DFT results

[PBEsol] ZrPd6Au2 [#12], neutral palladium vacancy (next to 4 Au, 5 Pd and 3 Zr), 36-atom host supercell: DOS within ~0.4 eV of E_F = 0.579 states/eV per atom
[rev-vdW-DF2] CaB12Sn [#225], nitrogen substituting for boron, site fraction 1/48 (remark: doubtful: it includes the strain energy of another functional's geometry): substitution energy = 1.53 eV
[HSE06] MnHgTe2 [R-3m]: maximum local spin moment = 4.019 μB
[HSE06] RbLiZnO2(100) [#12], 14.3 Å slab: calculated E_g^dir = 2.789 eV
[r²SCAN] CoPdSb2(10-10) [#164], 17.1 Å slab: DOS within ~0.2 eV of E_F = 0.590 states/eV per atom
[PBEsol] Si6C [R3m], neutral C-on-Si antisite (site 5 of 12), 42-atom cell, Si-rich: defect formation energy = -1.70 eV
[v2-sregTM] ScHfZr6 [#38], vanadium substituting for hafnium, site fraction 1/4: DOS within ~0.4 eV of E_F = 1.041 states/eV per atom
[HSE06] NiTa2Se6, sheet: vacuum work function = 5.19 eV
[PET-MAD-S 1.6 (machine-learned potential)] delta′-NbN [#194], aluminum substituting for niobium, site fraction 1/18: substitution energy = 1.31 eV
[N12-SX] Ag2Zn2TeO6(010) [#12], 4.6 Å slab: CBM depth below vacuum = 3.39 eV
[HSE06] V4MoIr5(110) [#123], 5.8 Å slab (remark: doubtful: it includes the strain energy of another functional's geometry): specific surface energy = 3.39 J/m^2
[r²SCAN+D3(BJ)] TiP2O6F2 [P-3m1], sheet, 2 layers: cleaving energy = 0.29 J/m^2
[r²SCAN+SOC] Zr3Au3Cu2 [P-62m]: DOS within ~0.4 eV of E_F = 0.819 states/eV per atom
[MS1] CaPtSi(010) [#14], 11.5 Å slab: DOS within ~0.2 eV of E_F = 0.356 states/eV per atom
[HSE06] Pt2PdF9 [#150], neutral platinum interstitial, 36-atom supercell, referenced to the pure elements (remark: doubtful: it includes the strain energy of another functional's geometry): defect formation energy = 0.48 eV
[r²SCAN] ZnAl [#129], neutral aluminum vacancy, 32-atom supercell, Zn-rich conditions: defect formation energy = 0.64 eV
[PET-OMAD-S (machine-learned potential)] TiMo [#59]: formation enthalpy = -0.10 eV per atom
[HSE06] Ge2Bi2Se5 [P-3m1]: calculated E_g^dir = 0.803 eV
[HSE06] Cs3ReO4(100) [#121], 16.8 Å slab: ionization energy = 3.57 eV
[SevenNet-0 (machine-learned potential)] CaY2O2 [#139] (remark: doubtful: it relaxed to a cell whose proportions differ from the given one's by over 8%): G_VRH = 15.19 GPa, Young's modulus (Voigt–Reuss–Hill average) = 41.00 GPa, elastic stiffness constant C11 = 88.67 GPa, elastic stiffness constant C12 = 71.25 GPa, elastic stiffness constant C13 = 32.58 GPa, elastic stiffness constant C33 = 37.21 GPa
[rVV10] Ni2TeSe3 [R-3m], sheet, 2 layers: vacuum work function = 5.02 eV
[LDA] La2OSe2(100) [#36], 8.3 Å slab: ionization energy = 4.67 eV
[PET-MAD-S 1.6 (machine-learned potential)] Ga2Al2AsSb3 [Cm]: G_VRH = 30.85 GPa, Young's modulus (Voigt–Reuss–Hill average) = 77.73 GPa, Hill-averaged Poisson ratio = 0.260, H_V (empirical estimate) = 4.658 GPa, longitudinal sound velocity v_l (polycrystalline) = 4.458 km/s, polycrystalline transverse sound velocity = 2.539 km/s
[r²SCAN] Ni5Al3 [Cmmm], As substituting for Al (next to 4 Al and 8 Ni), 1 in 12: substitution energy = 1.19 eV
[PBEsol] MnFe6Ge6 [#191]: cell parameter a = 4.932 Å, c lattice constant = 7.881 Å, density ρ = 8.260 g/cm^3, mean nearest-neighbour (NN) spacing = 2.462 Å, shortest interatomic distance d_min = 2.423 Å
[LDA] CaCu4In [#216]: DOS within ~0.4 eV of E_F = 0.420 states/eV per atom
[r²SCAN] Ruddlesden–Popper Sr3V2O7 [I4/mmm]: DOS within ~0.4 eV of E_F = 0.315 states/eV per atom
[LAK] Mg2Pd3Sb [#164], neutral palladium on the magnesium site (site 1 of 3), 36-atom host supercell: DOS within ~0.4 eV of E_F = 0.354 states/eV per atom
[PBEsol] Ti4InGa [C2/m]: DOS within ~0.2 eV of E_F = 0.836 states/eV per atom, G_VRH = 59.13 GPa, Young's modulus (Voigt–Reuss–Hill average) = 152.6 GPa, Hill-averaged Poisson ratio = 0.290, longitudinal sound velocity v_l (polycrystalline) = 5.678 km/s, polycrystalline transverse sound velocity = 3.087 km/s
[HSE06] Ta5MoMn2Ga4C4 [#156], intermediate pair configuration: DOS within ~0.4 eV of E_F = 0.300 states/eV per atom, DOS spin polarization near E_F = -18.72 %, total spin moment per cell = 11.27 μB, maximum local spin moment = 2.977 μB
[TASK] Mo2S2SeTe [#12], sheet, 3L: orientationally averaged effective hole mass (harmonic average) = 1.164 mₑ
[PET-MAD-S 1.6 (machine-learned potential)] Hg3ZnSe4(100) [#121], 12.0 Å slab: specific surface energy = 0.41 J/m^2